Calculated properties

r2SCAN+U+rVV10 gives Cu8V7MoO32 (space group P1) an average volume per atom of 10.8 A^3/atom.
an optimally tuned hybrid with spin-orbit coupling predicts that Ti₅PtBa₆O₁₈ (space group P3m1, trigonal) has a computed electronic band gap of 3.67 eV.
DFT-r2SCAN gives the (010) facet of Sn₂Sr₅As₆ (space group Pbam, orthorhombic) a surface energy γ of 0.63 J m⁻².
DFT-r2SCAN gives Ta₃TiC₄ (space group Pm3̄m, cubic) a density of 12.18 g/cm3, an energy above the convex hull of competing phases of 0 meV atom⁻¹, a cohesion energy of 8.16 eV/atom and a DOS at EF of 0.29 per eV per atom.